Calculated properties

Ti2ReIr (space group P4/mmm) | DFT-r2SCAN | G-modulus 120 GPa | Young's modulus E 310 GPa
trigonal MgBeS2 (space group P3m1, no. 156) | r²SCANh | volume per atom 16.8 Å³ per atom
rhombohedral Fe4Co8Al3P (space group R-3m, no. 166) | DFT-r2SCAN | net magnetization 1.38 μ_B/atom
monoclinic Mg3Fe13V8O32 (space group C2/m, no. 12) | DFT-r2SCAN | max. atomic moment 3.55 μ_B | μ_0M 0.00 T | energy advantage of parallel spin alignment over the best alternative arrangement -223 meV per magnetic atom
orthorhombic CeBN (space group Cmcm, no. 63), NM calculation | DFT-r2SCAN | bulk modulus B 172 GPa
tetragonal SrLa2MnAl2O9 (space group I4/mmm, no. 139) | DFT-HSE06 | formation energy per atom -3.05 eV atom⁻¹
monoclinic CaMn2F6 (space group C2/c, no. 15) | r²SCAN+U | mass per unit volume 3.75 g cm⁻³ | E_hull (compound itself excluded from the hull) 5 meV per atom
W4Sb2Se11 (space group P312) | optB86b-vdW | volume per atom 23.0 Å³ per atom
tetragonal La2PtGe2 (space group I4_1/amd, no. 141) | DFT-r2SCAN | volume per atom 24.9 Å³ per atom
V3In2Sn5 (space group Fmm2) | DFT-r2SCAN | volume per atom 22.9 Å³ per atom
tetragonal Sr2NiFeN2 (space group P4_2/mnm, no. 136) | DFT-r2SCAN | mass per unit volume 5.13 g cm⁻³ | cohesive energy 4.35 eV atom⁻¹ | DOS(E_F) 0.23 per eV per atom
monoclinic Y2Cu2MgS5 (space group C2/m, no. 12) | r²SCAN+rVV10 | net magnetization 0.00 μ_B/atom
orthorhombic YInHfTe5 (space group Pnma, no. 62) | r²SCAN+rVV10 | formation energy per atom -0.97 eV atom⁻¹
triclinic MoGe3P5 (space group P-1, no. 2) | r²SCAN+rVV10 | mass per unit volume 4.77 g cm⁻³ | E_hull (compound itself excluded from the hull) 114 meV per atom | cohesive energy 4.11 eV atom⁻¹ | DOS(E_F) 0.19 per eV per atom
Ga2RuOS2 (space group P21/c) | r²SCAN+rVV10 | computed E_g^dir 0.37 eV
Mn2CoZn (space group P4/nmm) | DFT-r2SCAN | formation energy per atom -0.19 eV atom⁻¹
Y8Si (space group C2/m) | DFT-r2SCAN | formation energy per atom -0.19 eV atom⁻¹
rhombohedral MgBe4O5 (space group R3m, no. 160) | DFT-r2SCAN | volume per atom 7.6 Å³ per atom
orthorhombic SrGa2Si4 (space group Cmc2_1, no. 36), NM calculation | DFT-r2SCAN | mass per unit volume 3.89 g cm⁻³ | cohesive energy 3.97 eV atom⁻¹ | DOS(E_F) 0.03 per eV per atom
La3Co4Ni11 (space group Cmmm), double counting: fixed, bands: pbesol, kelvin: 600 | PBEsol+DMFT at 600 K with a fixed double counting | relative DMFT spectral weight of the magnetic ions at the poorer gap edge (taken as 0 for no gap or a gap set by a wide band) 0.00 %
monoclinic HfSn3O5 (space group P2_1/c, no. 14) | r²SCAN+rVV10 | volume per atom 15.2 Å³ per atom
orthorhombic Y2CoRu2 (space group Cmce, no. 64) | DFT-r2SCAN | bulk modulus B 116 GPa
MgMn2Te3 (space group I-4m2) | r²SCAN+rVV10 | formation energy per atom -0.70 eV atom⁻¹
monoclinic cobaltic fluoride (space group C2/c, no. 15) | DFT-HSE06 | computed E_g^dir 4.13 eV | mass per unit volume 3.71 g cm⁻³ | E_hull (compound itself excluded from the hull) -165 meV per atom [experiment: CoF3 (hexagonal, R-3c): density = 3.88 g/cm³]